With r2SCAN with HSE06 band edges, we obtain for a Nb-on-Bi antisite (Nb_Bi) in BiNbO₄ (bismuth niobate) (P1̄, No. 2) (2i position, fractional coordinates 0.22, 0.17, 0.13) a number of unpaired electrons in the +2 charge state of 0.00, a number of unpaired electrons in the +1 charge state of 1, a number of unpaired electrons in the 0 charge state of 2 and a number of unpaired electrons in the -1 charge state of 1.
With r2SCAN with HSE06 band edges, we obtain for Ga on Ge's site in Na2Ga2GeO6 (C2/m) (remark: further charges may be stable) a number of unpaired electrons in the 0 charge state of 1 and a number of unpaired electrons in the -1 charge state of 0.00.
Calculations on Nb on Hf's site in Lu4Hf3O12 (P-1) (site 1a at 0 0 0) with r2SCAN with HSE06 band edges (remark: further charges may be stable) yield a number of unpaired electrons in the +1 charge state of 0.00, a number of unpaired electrons in the 0 charge state of 1 and a number of unpaired electrons in the -1 charge state of 2.
Calculations on K replacing Ba (K_Ba) in RbBaScSi₃O₉ (P2₁/c, No. 14) with r2SCAN with HSE06 band edges (remark: further charges may be stable) yield a number of unpaired electrons in the 0 charge state of 1 and a number of unpaired electrons in the -1 charge state of 0.00.
Calculations on interstitial Bi in BiTaO4 (Pnna) with r2SCAN with HSE06 band edges (remark: further charges may be stable) yield a number of unpaired electrons in the +5 charge state of 0.00, a number of unpaired electrons in the +4 charge state of 1, a number of unpaired electrons in the +3 charge state of 0.00 and a number of unpaired electrons in the +1 charge state of 0.00.
Calculations on Mo on Se's site in Cu2MoSe4 (P-42m) with r2SCAN+rVV10 with HSE06 band edges yield a number of unpaired electrons in the 0 charge state of 2 and a number of unpaired electrons in the -1 charge state of 1.
With r2SCAN with HSE06 band edges, we obtain for Li replacing Mg (Li_Mg) in MgMoO₄·H₂O (P1̄, No. 2) a number of unpaired electrons in the +1 charge state of 0.00, a number of unpaired electrons in the 0 charge state of 1 and a number of unpaired electrons in the -1 charge state of 0.00.
Calculations on Li replacing Sr (Li_Sr) in Sr₃B₂S₆ (C2/c, No. 15) (4e site (0, 0.02, 0.25)) with r2SCAN with HSE06 band edges yield a number of unpaired electrons in the +1 charge state of 0.00, a number of unpaired electrons in the 0 charge state of 1 and a number of unpaired electrons in the -1 charge state of 0.00.
With r2SCAN with HSE06 band edges, we obtain for an O monovacancy (V_O) in BaBi₂B₄O₁₀ (P2₁/c, No. 14) (4e site (0.44, 0.12, 0.41)) (remark: further charges may be stable) a number of unpaired electrons in the +2 charge state of 0.00, a number of unpaired electrons in the +1 charge state of 1 and a number of unpaired electrons in the 0 charge state of 0.00.
With r2SCAN with HSE06 band edges, we obtain for Li replacing Hg (Li_Hg) in Hg₂P₂O₇·2H₂O (P1̄, No. 2) (2i position, fractional coordinates 0.19, 0.23, 0.02) (remark: further charges may be stable) a number of unpaired electrons in the 0 charge state of 1 and a number of unpaired electrons in the -1 charge state of 0.00.
With r2SCAN with HSE06 band edges, we obtain for an Al monovacancy (V_Al) in CdAl₄As₄Se (R3m, No. 160) (position 3a, x/a = 0, y/b = 0, z/c = 0.59) (remark: further charges may be stable) a number of unpaired electrons in the +1 charge state of 0.00, a number of unpaired electrons in the 0 charge state of 1, a number of unpaired electrons in the -2 charge state of 1 and a number of unpaired electrons in the -3 charge state of 0.00.
Calculations on Cl replacing O (Cl_O) in Au₂(Se₂O₅)(SeO₃)₂ (C2/c, No. 15) (8f site at (0.13, 0.05, 0.75)) with r2SCAN with HSE06 band edges (remark: further charges may be stable) yield a number of unpaired electrons in the +1 charge state of 0.00 and a number of unpaired electrons in the 0 charge state of 1.